Ni<sub>2</sub>Al<sub>3</sub> (space group P-3m1), Ni<sub>Al</sub>, site of multiplicity 2 and symmetry 3m. / r²SCAN + dilute-defect thermodynamics (remark: not checked against measurements) / effective (Arrhenius) formation energy at 300 °C (stoichiometric crystal): 2.62 eV / effective (Arrhenius) formation energy at 300 °C (0.2 at.% excess Al): 3.19 eV / effective (Arrhenius) formation energy at 300 °C (0.2 at.% excess Ni): 1.68 eV
bare Cu(111), inhibitor layer of phenol (bound by phenol → C6H5O* + ½ H2), 1.48 nm² cell / optB88-vdW//r²SCAN+rVV10 (remark: r2SCAN+rVV10 missed its lab check on layers' densities and losses; the full layer is bonded otherwise than a lone molecule) / reaction energy per added molecule (from 4 to 4.7 per nm²): -1.07 eV / reaction energy per added molecule (from 4.7 to 5.4 per nm²): 0.14 eV
t-ZrO<sub>2</sub> (space group P42/nmc) co-doped with 6.25% Y and 3.12% Ti on cation sites plus 1.56% compensating V_O per O site, stress-free, one quasi-random Zr29Y2TiO63 cell / hybrid DFT (HSE06) (remark: not checked against measurements) / calculated band gap (counting any defect levels): 5.4 eV
amorphous Ga2O3, O atom (bonded to 3 Ga; 3.88 Å from the defect) at interstitial H (charge +1; as a hydroxyl; nearest metals Ga at 2.4 Å, Ga at 2.5 Å, Ga at 2.6 Å, Ga at 2.7 Å and Ga at 3.2 Å) / DFT (r2SCAN) (remark: such values missed their lab check; a learned potential made the glass) / quadrupole coupling C_Q of ¹⁷O: 5.75 MHz / field-gradient asymmetry η: 0.47
low quartz (silicon dioxide), Cu<sub>Si</sub>, charge 0, spin 3/2, about C2 symmetry, nucleus: O with 2 Si at 1.61 Å, 4.25 Å from the atom with the most spin, mean of 2 alike / hybrid DFT (HSE06) / net p spin on the atom (in its PAW sphere): 0.014 electrons
electron-impact cracking of InH<sub>2</sub>Br gas to InH<sub>2</sub>⁺ + Br + 2e⁻ / r²SCAN-D4//ωB97X-D3(BJ) (remark: not checked against measurements) / thermochemical threshold energy at 0 K: 10.47 eV
amorphous In-Ga-Zn oxide (In:Ga:Zn = 3:2:1), O atom (bonded to 3 In; 2.86 Å from the defect) at an O vacancy holding one H (charge -1; as H on metal; the missing O was bonded to 3 In and 1 Ga; nearest metals Ga at 1.6 Å, In at 1.7 Å, In at 2.3 Å, In at 2.5 Å and Ga at 3.7 Å) / DFT (r2SCAN) (remark: not checked against measurements; a learned potential made the glass; it may ionize in a larger cell; metals trap two of the electrons, and in HSE06 such forms are almost never as stable as charge +1; without the cell's charged background, about 0.2 eV higher per unit of positive charge; with the core hole its sign may differ) / initial-state O 1s binding-energy shift (relative to its element's mean in the defect-free film): -0.23 eV / initial-state O 1s binding-energy shift (relative to the same atom without the defect): 0.08 eV
electron-impact ion-pair formation from gas-phase SnCl<sub>2</sub>I<sub>2</sub> giving SnCl<sub>2</sub>I⁺ and I⁻ / ωB97M-V//ωB97X-D3(BJ) (remark: not checked against measurements) / thermochemical threshold energy at 0 K: 7.65 eV
t-HfO<sub>2</sub> (space group P42/nmc) co-doped with 3.12% Y and 3.12% Sc on cation sites plus 1.56% compensating V_O per O site, stress-free, one quasi-random Hf30YScO63 cell / DFT (LDA) (remark: not checked against measurements; the tetragonal cell is distorted, and is tetragonal only on average) / mean optical permittivity: 5.12
bare TiN(100), pivalic acid adsorbed, 1.16 nm² cell / optB88-vdW//r²SCAN+rVV10 (remark: not checked against measurements) / molecular adsorption energy (negative if bound): -1.25 eV
a single Mo adatom at a close-packed step of Mo(110) / transition-state theory on r²SCAN+rVV10 (remark: this method missed its lab check on barriers; the slab's magnetism may be an artefact) / rate per path of hopping along the step's foot (25 °C): 24 s⁻¹ / rate per path of hopping along the step's foot (100 °C): 4000 s⁻¹ / rate per path of hopping along the step's foot (250 °C): 1.4e+06 s⁻¹ / rate per path of hopping along the step's foot (400 °C): 3.5e+07 s⁻¹
monoclinic P21/c ZrO<sub>2</sub> with 6.25% cation-site La doping and 1.56% of O sites vacant for charge compensation, clamped to the polar phase's (111) plane at +1% biaxial strain, in its own lowest orientation, one quasi-random Zr30La2O63 cell / DFT (r2SCAN) (remark: not checked against measurements) / shortest edge of the pseudocubic cell: 5.004 Å / middle edge of the pseudocubic cell: 5.162 Å / longest edge of the pseudocubic cell: 5.351 Å
baddeleyite (zirconium dioxide), Hg<sub>Zr</sub>, net spin 1 μB at charge +1 and 0 μB at charge 0, in a metastable form at charge +1 / DFT (r2SCAN) (remark: the host also self-traps holes; from an extrapolated curve; such barriers missed their lab check, and real ones can be far lower) / classical capture barrier from the configuration-coordinate curves (hole capture at charge 0): 0.02 eV / Marcus capture barrier (hole capture at charge 0): 0.03 eV
amorphous mixed oxide of indium, gallium and zinc in the atomic proportions 1:1:2, O atom (neighbours Zn at 1.96 Å (which has 4 O), In at 2.05 Å (4 O), In at 2.14 Å (5 O); 2.45 Å from the defect) at an O vacancy (charge +2; the missing O was bonded to 2 In and 1 Ga; nearest metals In at 2.2 Å, Ga at 2.5 Å, In at 2.5 Å, Zn at 3.4 Å and In at 3.9 Å) / LAK with a full core hole on r²SCAN geometries (remark: such values missed their lab check; a learned potential made the glass; includes a lasting rearrangement of the glass) / shift of the onset of the O K-edge absorption (relative to the same atom without the defect): -0.17 eV / shift of the centroid of the O K-edge absorption (relative to the same atom without the defect): -0.24 eV
amorphous Al<sub>2</sub>O<sub>3</sub> with 7.2 OH per 100 Å² of surface, reaction WF6 → WF5* + F*, 1.11 nm² cell, gas at 10 Pa / transition-state theory on r²SCAN+rVV10 (remark: this method missed its lab check on sticking probabilities; a higher saddle may lie on the way; includes a surface proton's move; one patch of a glass that a learned potential made; other bonds change too; the saddle may be that of another motion; the slab has a lower form) / log10 of the prefactor of the reaction from the adsorbed state in s⁻¹ (250 °C): 13.5 / log10 of the rate constant of the reaction from the adsorbed state in s⁻¹ (250 °C): 8.6
Mo in place of one Si atom 0.6 Å below the Si-terminated hexagonal MoSi2(10-11) surface / rev-vdW-DF2 / height of Mo above the clean surface's top atoms: -0.32 Å / displacement of Mo from the lattice site: 0.26 Å / distance from Mo to the nearest Si: 2.59 Å / distance from Mo to the nearest Mo: 2.63 Å / Bader charge of Mo: 0.28 e / largest displacement of a host atom: 0.10 Å
InGaZnO<sub>4</sub> (amorphous, quench rate = 270 K/ps), 24 Zn atoms, defect-free, quenched sample 7 / r²SCAN with semicore states (remark: such values missed their lab check; a learned potential made the glass) / mean size of the quadrupole coupling C_Q of ⁶⁷Zn (over all): 19.8 MHz / mean size of the quadrupole coupling C_Q of ⁶⁷Zn (over the 15 bonded to 4 O): 22.0 MHz / mean size of the quadrupole coupling C_Q of ⁶⁷Zn (over the 7 bonded to 5 O): 14.5 MHz
the reaction NH* → H* + N* on Sc/Si-terminated ScSi(010) (axes c < a < b) / rev-vdW-DF2 (remark: this method missed its lab check; the program warned about an electronic state) / activation barrier from the adsorbed reactant: 1.32 eV
hydroxylated rutile SnO2(110), with 4.7 terminal OH and 4.7 bridging OH per nm², reaction O-H* + SiMe3(NMe2) → O-SiMe3* + HNMe2 (SiMe3(NMe2) = (dimethylamino)trimethylsilane), 1.29 nm² cell, gas at 10 Pa / transition-state theory on r²SCAN+rVV10 (remark: this method missed its lab check on sticking probabilities; a lower path may exist; a lower, reacted state exists; sensitive to the slab's thickness) / log10 of the net rate per site in s⁻¹, ignoring competing reactions (150 °C): -3.4 / log10 of the net rate per site in s⁻¹, ignoring competing reactions (250 °C): -3.2 / log10 of the net rate per site in s⁻¹, ignoring competing reactions (350 °C): -3.0 / log10 of the net rate per site in s⁻¹, ignoring competing reactions (450 °C): -2.9
CoSi<sub>2</sub> (cobalt disilicide) (space group Fm-3m), 0.2 at.% excess Co / RPBE + transition-state theory with r²SCAN vibrations (remark: the same calculation in r2SCAN missed its lab check on diffusion in compounds; the vibrations may not be converged with the k-points; a lower path may exist) / log10 of the net-transport (not tracer) diffusivity of whole formula units in cm²/s at 100 °C: -46.3 / log10 of the net-transport (not tracer) diffusivity of whole formula units in cm²/s at 300 °C: -30.3 / log10 of the net-transport (not tracer) diffusivity of whole formula units in cm²/s at 400 °C: -25.9
zircon-type hafnium orthosilicate, V<sub>Si</sub>, in its lowest form at each charge / hybrid DFT (HSE06) (remark: a doubtful state; not checked against measurements) / slope of the formation energy with tensile biaxial strain in the (001) plane (charge -4, Fermi level at the valence band top): -7 meV/% / slope of the formation energy with tensile strain under uniaxial stress along [100] (charge -4, Fermi level at the valence band top, minimum over orientations): -13 meV/% / slope of the formation energy with tensile strain under uniaxial stress along [100] (charge -4, Fermi level at the valence band top, maximum over orientations): 7 meV/%
molybdenite (molybdenum disulphide) (space group P6<sub>3</sub>/mmc), Sc<sub>Mo</sub> / r²SCAN+rVV10 with HSE06 band edges (remark: such peaks were too low in GaN; this method missed its lab check on levels) / emission peak if radiative (electron capture at charge 0): 1.28 eV
AlMe2Cl adsorbed on Si(111), with one CH3 on each top Si atom, coverage 0.87 per nm², intact / rev-vdW-DF2//r²SCAN+rVV10 (remark: not checked against measurements; counts from the monomer, though the vapour can be largely dimers) / adsorption energy (negative if bound): -0.41 eV
gas-phase reaction Ti(NEt2)(OMe)3 → Ti(NHEt)(OMe)3 + C2H4 / PBE0-D3(BJ) / magnitude of the transition state's imaginary frequency: 834 cm-1 / C-H distance in the transition state (breaking bond): 1.733 Å / N-C distance in the transition state (breaking bond): 1.544 Å / N-H distance in the transition state (forming bond): 1.136 Å
gaseous ZnEt2(AsH3)⁻, doublet, anion of: (arsine)diethylzinc / ωB97X-D3(BJ) (remark: the ion is at best metastable) / zero-point energy: 3.981 eV
Al3Ni (space group Pnma), 0.2 at.% excess Al / r²SCAN + transition-state theory with r²SCAN vibrations (remark: this method missed its lab check on diffusion in compounds; leaves out a mechanism that could be faster; a lower path may exist) / Arrhenius activation energy at 300 °C of the net-transport (not tracer) diffusivity of whole formula units (along b): 2.40 eV / log10 of the net-transport (not tracer) diffusivity of whole formula units in cm²/s at 100 °C (along b): -34.3 / log10 of the net-transport (not tracer) diffusivity of whole formula units in cm²/s at 300 °C (along b): -23.0 / log10 of the net-transport (not tracer) diffusivity of whole formula units in cm²/s at 400 °C (along b): -19.9 / prefactor of the net-transport (not tracer) diffusivity of whole formula units (along b): 0.01 cm²/s / activation volume of the net-transport (not tracer) diffusivity of whole formula units (along b): 0.37 atomic volumes
gas-phase dissociative ionization e⁻ + WCp(CO)(NO) → WCp(CO) + NO⁺ + 2 e⁻ / ωB97M-V//ωB97X-D3(BJ) (remark: not checked against measurements; far from the other functionals; a ground state's spin is unsure) / thermochemical threshold energy at 0 K: 12.94 eV
the reaction C2H2* → CHC* + H* on Si-terminated NbSi2(10-12) / RPBE//rev-vdW-DF2 (remark: not checked against measurements) / reaction energy (each species adsorbed separately): 0.01 eV
gas-phase dissociative ionization e⁻ + mmp → Me2CO⁺ + CH2OMe + 2 e⁻, parent molecule: 1-methoxy-2-methyl-2-propoxyl radical / CCSD(T)//ωB97X-D3(BJ) (remark: not checked against measurements) / thermochemical threshold energy at 0 K: 9.66 eV
hcp Ru(0001) / ~10 Å melt-quenched Ti<sub>3</sub>SiN<sub>4</sub> / hcp Ru(0001) junction, the lowest in energy of 3 small samples, listed from the bottom up, close-packed rows parallel / DFT (r2SCAN) (remark: a learned potential made the glass) / net Bader charge per area of the lower Ru: -2.8 e/nm² / net Bader charge per area of the Ti3SiN4: 5.6 e/nm² / net Bader charge per area of the upper Ru: -2.8 e/nm²
intermediate (INT) between the reactants RuO<sub>4</sub> + BH<sub>3</sub> and the addition product RuH(O)<sub>3</sub>(BH<sub>2</sub>O) in the gas phase, singlet, with both the old and the new bonds / PBE0-D3(BJ)//ωB97X-D3(BJ) (ωB97X-V for some structures) (remark: not checked against measurements) / enthalpy at 298 K relative to the separated reactants: -50.8 kJ/mol
dissociative electron attachment to gas-phase IrOBr yielding IrO⁻ + Br / B2GP-PLYP-D3(BJ)//ωB97X-D3(BJ) (remark: not checked against measurements) / thermochemical threshold energy at 0 K: 1.68 eV